[DFT (LDA)] Na₃ClI₂ in P-3m1, trigonal, neutral sodium monovacancy (VNa) (next to 3 Cl and 3 I), 24-atom cell (remark: doubtful: the moment doesn't fit the electron count, so bands are partly filled on this k-mesh): M_tot per cell = 0.549 Bohr magnetons, maximum site-projected spin moment = 0.134 Bohr magnetons
[DFT-PBEsol] WMoO₆ in P4/nmm, tetragonal, vanadium on the tungsten site, 1 in 4 (remark: doubtful: the moment doesn't fit the electron count, so bands are partly filled on this k-mesh): M_tot per cell = 0.556 Bohr magnetons, maximum site-projected spin moment = 0.080 Bohr magnetons
[DFT-r2SCAN] rhombohedral BiFeO₃, neutral oxygen monovacancy (VO), 40-atom cell: M_tot per cell = 0.000 Bohr magnetons, maximum site-projected spin moment = 3.744 Bohr magnetons
[PBE+D3(BJ)] CaBr₂, neutral bromine monovacancy (VBr) in a sheet, 36-atom cell: M_tot per cell = 1 Bohr magnetons, maximum site-projected spin moment = 0.338 Bohr magnetons
[DFT-r2SCAN] InAlSb₂ in R3m, rhombohedral, neutral antimony monovacancy (VSb) (next to 3 Al and 1 In), 28-atom cell (remark: doubtful: the moment doesn't fit the electron count, so bands are partly filled on this k-mesh): M_tot per cell = 0.749 Bohr magnetons, maximum site-projected spin moment = 0.148 Bohr magnetons
[vdW-DF-cx] Mo₂Se₃Te in P3m1, trigonal, neutral selenium monovacancy (VSe) (site 3 of 3), 24-atom cell: M_tot per cell = 0.000 Bohr magnetons, maximum site-projected spin moment = 0.000 Bohr magnetons
[DFT-r2SCAN] Hg3Al2S6 in R3, Sn substituting for Al (site 1 of 2), 1 in 6: M_tot per cell = 1 Bohr magnetons, maximum site-projected spin moment = 0.187 Bohr magnetons
[DFT-PBE] Ga₂AlN₃ in P3m1, trigonal, carbon on the nitrogen site (CN) (site 5 of 6), 5.56% C (remark: doubtful): M_tot per cell = 0.000 Bohr magnetons, maximum site-projected spin moment = 0.000 Bohr magnetons